## Cu4P4As3N5 (P1, no. 1)
PET-MAD-S 1.6 (machine-learned potential) results
remark: doubtful: the cell and its end members may not have kept one structure
energy of mixing from CuPN2 and CuPAs2 in the I-42d structure: 195.2 meV/atom